Calculations on a free-standing 2D crystal of SnPt₂SSe₅ (space group Cm, #8) (1L nanosheet) with vdW-DF-cx (remark: doubtful) yield an ionization potential (IP) of 5.57 eV.
Calculations on the MnCoF₄(100) surface (space group Cmmm, #65) (film thickness 10.1 Å) with DFT (PBEsol) (remark: not the ground state) yield a magnetic moment per atom of 1.30 Bohr magnetons per atom.
With DFT (LDA), we obtain for Ge3Sn3N8 (space group P-6) an E_f of -0.19 eV per atom.
With vdW-DF-cx, we obtain for SnSi3Ge4 (space group Amm2) a calculated occupied-unoccupied gap of 0.000 eV.
With DFT (LDA), we obtain for AlB₂N₃ (space group Amm2, #38) a mean atomic volume of 9.5 Å^3/atom.
With DFT (r2SCAN), we obtain for the (11-20) surface of Ga5P2As3 (space group R3m) (4.0 Å film) (remark: doubtful: it includes the strain energy of another functional's geometry) a surface energy γ of 0.60 J m-2.
Calculations on a free-standing 2D crystal of ordered Mg₀.₅Zn₀.₅Cl₂ (space group P2/m, #10) (1L nanosheet) with PBE+D3(BJ) yield an ionization potential (IP) of 7.89 eV.
With DFT (LDA), we obtain for the ordered AlP₀.₇₅As₀.₂₅(11-20) surface (space group R3m, #160) (film thickness 3.9 Å) (remark: doubtful: it includes the strain energy of another functional's geometry) a surface energy γ of 0.86 J m-2.